With r²SCAN, we obtain for the (20-1) surface of Fe8Co2Ga [C2/m] an E_surf of 2.34 J m-2.

With r2SCAN+rVV10, we obtain for the (116) surface of Cd2GeSiAs4 [I-4] an E_surf of 0.82 J m-2.

Calculations on the (112) surface of tungsten iron boride (WFeB) [Pnma, no. 62] with r²SCAN yield an E_surf of 3.18 J m-2.

Calculations on the (111) surface of Y2Ga7 [C2/m] with r²SCAN yield an E_surf of 0.85 J m-2.

Calculations on the (112) surface of Cu2SnTe3 [Imm2] with r2SCAN+rVV10 yield an E_surf of 0.49 J m-2.

With r²SCAN, we obtain for intermetallic Ca2Au2Pb(221) surface [P4/mbm, no. 127] an E_surf of 0.74 J m-2.

Calculations on Mg2ZnSe2S(310) surface [Cmc21, no. 36] with r²SCAN yield an E_surf of 0.50 J m-2.

With r²SCAN, we obtain for intermetallic ScFe6Ga6(101) surface [Immm, no. 71] an E_surf of 1.72 J m-2.

With r²SCAN, we obtain for the (100) surface of silver cadmium aluminum telluride (AgCdAlTe3) [Cm, no. 8] (remark: may be polar) an E_surf of 0.33 J m-2.

With r²SCAN, we obtain for intermetallic CaHg3(30-31) surface [P63/mmc, no. 194] an E_surf of 0.55 J m-2.

With r²SCAN, we obtain for the (10-2) surface of magnesium gallium selenide (Mg3Ga2Se6) [C2, no. 5] an E_surf of 0.47 J m-2.

Calculations on the (10-11) surface of molybdenum nitride (MoN) [P63/mmc, no. 194] with r²SCAN yield an E_surf of 2.14 J m-2.

Calculations on intermetallic Ca3Hg2(210) surface [P4/mbm, no. 127] with r²SCAN yield an E_surf of 0.66 J m-2.

With r²SCAN, we obtain for the (11-20) surface of Ti3N2 [R-3c] an E_surf of 2.70 J m-2.

With r²SCAN, we obtain for the (102) surface of copper beryllium gallium sulfide (CuBe2GaS4) [I-42m, no. 121] an E_surf of 0.62 J m-2.

Calculations on Ti2GeC MAX phase(20-21) surface [P63/mmc, no. 194] with r²SCAN yield an E_surf of 1.99 J m-2.

With r²SCAN, we obtain for intermetallic TiMo5(010) surface [C2/m, no. 12] an E_surf of 2.90 J m-2.

Calculations on the (11-20) surface of cadmium zinc sulfide (CdZn4S5) [P3m1, no. 156] with r²SCAN yield an E_surf of 0.42 J m-2.

With r²SCAN, we obtain for the (001) surface of barium lead fluoride (BaPbF4) [P4/mmm, no. 123] an E_surf of 0.32 J m-2.

With r²SCAN, we obtain for the (131) surface of lanthanum platinum germanide (LaPtGe2) [Cmcm, no. 63] an E_surf of 0.98 J m-2.

Calculations on intermetallic SrTa2Ir2(001) surface [I4/mmm, no. 139] with r²SCAN yield an E_surf of 1.30 J m-2.

With r²SCAN, we obtain for the (001) surface of FeSbTe [P21/c] an E_surf of 0.52 J m-2.

With r²SCAN, we obtain for the (103) surface of Ca5Hg3 [I4/mcm] an E_surf of 0.63 J m-2.

Calculations on the (221) surface of nickel iron sulfide (Ni3FeS4) [P-43m, no. 215] with r²SCAN yield an E_surf of 0.69 J m-2.

Calculations on intermetallic CaAuGa(101) surface [Pnma, no. 62] with r²SCAN yield an E_surf of 0.74 J m-2.

Calculations on the (10-11) surface of Ti3V2Ge3 [P63/mcm] with r²SCAN yield an E_surf of 2.20 J m-2.

Calculations on Bi4Se3S3(10-17) surface [R3m, no. 160] with r2SCAN+D4 yield an E_surf of 0.47 J m-2.

With r²SCAN, we obtain for the (111) surface of B2 MnNi [Pm-3m] an E_surf of 2.27 J m-2.

With r²SCAN, we obtain for the (001) surface of zirconium niobium carbide (Zr2Nb2C3) [C2/m, no. 12] an E_surf of 2.32 J m-2.

With r2SCAN+rVV10, we obtain for B2AsP(211) surface [I-42d, no. 122] (remark: may be polar) an E_surf of 2.08 J m-2.

With r²SCAN, we obtain for the (105) surface of TcFeAl [I4mm] an E_surf of 2.42 J m-2.

With r²SCAN, we obtain for the (100) surface of KBiF4 [P4/mmm] an E_surf of 0.32 J m-2.